Calculated properties

## LiCuNb2S4 (R-3m)
r2SCAN results
density: 4.71 g/cm³
cohesive energy: 4.96 eV/atom

## Cu: the Cu(111) surface with 2 C and 2 O added, and 1 Cu removed, structure a79e5a
PBEsol results
E − E_start: -2.23 eV

## antiperovskite CSnY3 (1 0 0) surface
RPBE results
remark: on the Y2C side of (100), nearest to C and Y
RPBE activation energy for N2 dissociation from the gas phase: 0.14 eV

## orthorhombic BCo2Nb (Cmcm, orthorhombic)
r2SCAN results
V/N: 10.9 Å³ per atom